Experimentally, the (111) surface of SrF2 (Fm-3m) has a surface energy of 0.42 J/m² (single crystal, (111) face, cleavage). Calculations on the (111) surface of cubic SrF₂ (6.6 Å film) with LDA (remark: doubtful: it includes the strain energy of another functional's geometry) yield a specific surface energy of 0.5 J/m2. With PET-MAD-S 1.6 (machine-learned potential), we obtain for the (001) surface of RhNiAs (space group P4/nmm) (12.2 Å film) a specific surface energy of 1.5 J/m2.